crystal, system, method, mean length of the stretching bonds [Å]
adsorbate-free Ru(0001), "band of the antisymmetric N-C stretch of CH3 bonded to N (mixed with the rock of CH3 bonded to N; one mode per cell) at the reacting site before the step NMe2* + H* → HNMe2 (earlier: HNMe2 dissociates at a bond to H), 1.0 nm² supercell", rev-vdW-DF2, 1.468